DFT results

compound; symmetry; case; method; average volume per atom [Å³ per atom]
Li2TaNbO6; R3; [0001] axis strained uniaxially by +3%; PET-OMAD-S (machine-learned potential); 11